First-principles data

[PBEsol+SOC] ε-dititanium nitride (space group No. 136): density of states N(E) averaged over approximately EF ± 0.4 eV = 0.503 states/eV per atom
[GFN1-xTB (tight binding)] orthorhombic W₂MoReS₈ (space group No. 44), neutral molybdenum interstitial (Moᵢ), supercell of 24 atoms (remark: doubtful: the cells may differ in a second way, such as a distortion that only some of them made, so their differences needn't come from the stated change): density of states N(E) averaged over approximately EF ± 0.4 eV = 0.402 states/eV per atom
[DFT-LDA] rhombohedral MgSnIn₄S₈ (space group No. 160), silicon dopant on an indium site (SiIn) (4-fold site), site fraction 1/8: density of states N(E) averaged over approximately EF ± 0.4 eV = 0.213 states/eV per atom
[HSE06 hybrid DFT] rhombohedral Pt₂AgSn₄ (space group No. 166), neutral silver-on-platinum antisite (AgPt), supercell of 28 atoms: density of states N(E) averaged over approximately EF ± 0.4 eV = 0.314 states/eV per atom
[WC] tetragonal ZrPt₅Zn₄ (space group No. 123), neutral platinum interstitial (Ptᵢ), supercell of 40 atoms: density of states N(E) averaged over approximately EF ± 0.4 eV = 0.363 states/eV per atom
[DFT (PBEsol)] Sr2Pd3CuSb4 (space group P-4m2), Sn substituting for Sb (site 3 of 3), 1 in 16: density of states N(E) averaged over approximately EF ± 0.4 eV = 0.397 states/eV per atom
[r2SCAN+rVV10] HfMn8Al3 (space group P3m1) (remark: doubtful): density of states N(E) averaged over approximately EF ± 0.4 eV = 0.770 states/eV per atom, spin polarization P close to the Fermi level = -38.01 %, largest single-site spin moment (m_max) = 3.168 Bohr magnetons
[rMS-RPBEl] tetragonal Pt₂Al (space group No. 139), neutral aluminum vacancy (VAl), supercell of 27 atoms: density of states N(E) averaged over approximately EF ± 0.4 eV = 0.383 states/eV per atom
[r2SCAN meta-GGA] monoclinic Co₇NiSiGe₃ (space group No. 6), gallium dopant on a cobalt site (GaCo) (site 5 of 7), site fraction 1/14: density of states N(E) averaged over approximately EF ± 0.4 eV = 0.512 states/eV per atom, spin polarization P close to the Fermi level = -28.82 %, total magnetization of the cell = 12.95 Bohr magnetons, largest single-site spin moment (m_max) = 1.470 Bohr magnetons
[HSE06 hybrid DFT] AuAg2 (space group I4/mmm): density of states N(E) averaged over approximately EF ± 0.4 eV = 0.246 states/eV per atom
[r2SCAN meta-GGA] hexagonal Ti₄AuC₂As (space group No. 187), silver dopant on a gold site (AgAu), site fraction 1/4: density of states N(E) averaged over approximately EF ± 0.4 eV = 0.612 states/eV per atom
[r2SCAN meta-GGA] tetragonal BaNb₇O₉ (space group No. 123), cadmium dopant on a niobium site (CdNb) (site 3 of 3), 7.14% Cd doping: density of states N(E) averaged over approximately EF ± 0.4 eV = 0.276 states/eV per atom